First-principles data

Within DD-PBE0 on HSE06 geometries, iridium in an interstitial position in α-Al2O3 (R-3c) (charge 0, spin 1/2, about C1 symmetry, nucleus: Al with 4 O at 1.76 to 2.01 Å and 1 Ir at 2.18 Å, 2.18 Å from the atom with the most spin) (remark: this charge is never the stable one; the isotropic part lacks core polarization) is found to have an a_iso(²⁷Al) of -62.5 MHz and a ²⁷Al anisotropic hyperfine constant b (A∥ = a + 2b) of -1.04 MHz.

The magnesium–germanium complex (Mg_Al–Ge_Al) in AlN (charge -1, spin 1/2, about C1 symmetry, nucleus: Al with 4 N at 1.83 to 1.91 Å, 3.21 Å from the atom with the most spin) was studied in r2SCAN on HSE06 geometries (remark: this charge is never the stable one; rough, as it's sensitive to the k-mesh; the isotropic part lacks core polarization), where its a_iso(²⁷Al) equals 13.3 MHz and its ²⁷Al anisotropic hyperfine constant b (A∥ = a + 2b) equals 1.40 MHz.

Within r2SCAN on HSE06 geometries, vanadium substituting for silicon paired with aluminum substituting for silicon in 4H-SiC (4H polytype, charge -1, spin 1/2, on the hexagonal site of Si and the quasi-cubic site of Si, about Cs symmetry, nucleus: Al with 4 C at 1.97 to 2.00 Å, part of the defect, 3.09 Å from the atom with the most spin) (remark: the isotropic part lacks core polarization) is found to have an a_iso(²⁷Al) of -2.17 MHz and a ²⁷Al anisotropic hyperfine constant b (A∥ = a + 2b) of -0.82 MHz.

The silicon–aluminum complex (Si_Hf–Al_Hf) in m-HfO2 (charge 0, spin 1/2, about C1 symmetry, nucleus: Al with 6 O at 1.86 to 2.01 Å, part of the defect, 4.95 Å from the atom with the most spin) was studied in r2SCAN on HSE06 geometries (remark: a lower, rearranged state exists; the isotropic part lacks core polarization), where its a_iso(²⁷Al) equals 0.23 MHz and its ²⁷Al anisotropic hyperfine constant b (A∥ = a + 2b) equals 0.31 MHz.

Within r2SCAN on HSE06 geometries, the selenium–aluminum complex (Se_Si–Al_Si) in Si (charge 0, spin 1/2, about C3v symmetry, nucleus: Al with 3 Si at 2.41 Å and 1 Se at 2.55 Å, part of the defect, 4.04 Å from the atom with the most spin) (remark: probably depends on the cell's size; the isotropic part lacks core polarization) is found to have an a_iso(²⁷Al) of 5.33 MHz and a ²⁷Al anisotropic hyperfine constant b (A∥ = a + 2b) of 1.96 MHz.

Al on Zr's site next to W on Hf's site in HfZrO4 (Pc) (polar orthorhombic phase, Hf and Zr in alternate (001) planes, charge -3, spin 1, about C1 symmetry, nucleus: Al with 6 O at 1.83 to 2.09 Å, part of the defect, 3.66 Å from the atom with the most spin) was studied in r2SCAN on HSE06 geometries (remark: the isotropic part lacks core polarization), where its a_iso(²⁷Al) equals 14.7 MHz and its ²⁷Al anisotropic hyperfine constant b (A∥ = a + 2b) equals 0.89 MHz.

Within DD-PBE0 on HSE06 geometries, the lithium–aluminum complex (Li_Ga–Al_Ga) in β-Ga2O3 (charge +1, spin 3/2, on the Ga site with 4 O at a mean 1.84 Å and the Ga site with 6 O at a mean 2.00 Å, about C1 symmetry, nucleus: Al with 6 O at 1.87 to 2.02 Å, part of the defect, 1.94 Å from the atom with the most spin) (remark: the ground state is unsure; the isotropic part lacks core polarization) is found to have an a_iso(²⁷Al) of -7.21 MHz and a ²⁷Al anisotropic hyperfine constant b (A∥ = a + 2b) of 0.42 MHz.